[LDA] Bi5SbSe3Te6, 2D sheet (remark: doubtful): electron affinity = 5.0 eV
[HSE06] Li5ReN4 (Pmmn, no. 59), (010) slab, film 13.4 angstroms in thickness: electron affinity = 1.4 eV
[r²SCAN] HgZnS2 (Pna21), (010) surface, 11.9 Å film: electron affinity = 4.4 eV
[PBEsol] magnesium nitride (P63/mmc, no. 194), (10-10) slab, film 9.0 angstroms in thickness: electron affinity = 3.1 eV
[r2SCAN+D3(BJ)] vanadium diselenide (R3m, no. 160), 2D sheet, thickness of 3 layers (remark: doubtful): electron affinity = 5.2 eV
[WC] InAl4Sb5 (I-4m2, no. 119), (100) slab, film 8.8 angstroms in thickness: electron affinity = 3.9 eV
[HSE06] TlHgCl3 (Pnma, no. 62), (100) slab, film 9.1 angstroms in thickness: electron affinity = 3.5 eV
[LDA] Al5PSb4 (I-4), (100) surface, 9.5 Å film: electron affinity = 4.6 eV